## ZrSeTe [P63mc, #186]
DFT (LDA) results
formation energy: -0.99 eV per atom

## HfVS4, sheet, +1.6% uniaxial strain in its plane, at right angles to a shortest lattice vector
DFT-PBEsol results
lattice constant a: 3.384 Å
lattice constant b: 5.984 Å
mean distance to the nearest neighbour: 2.404 Å
height between the outermost atoms: 2.940 Å
shortest distance from S to its first shell of neighbours: 2.378 Å
longest distance from S to its first shell of neighbours: 2.516 Å